DFT results

Crystal & Case & Theory & Remark & Fermi level above the amorphous HfO2 VBM at which charge states +1 and 0 have equal formation energy [eV] \\
\hline
V_O with added H near the a-HfO2/a-Al2O3 interface & 0.1 Å into the a-Al2O3 from interface 1 & HISS & one site in one model; a metastable level in HSE06; the glass itself may hold the carrier; the same calculation in HSE06 missed its lab check & 5.46 \\